First-principles data

| Compound | Space group | Theory | Energy of mixing from PtAlGe and PtGaGe in the F-43m structure [meV/atom] |
|---|---|---|---|
| Pt4Al3GaGe4 | P-43m | AM05 | 0.242 |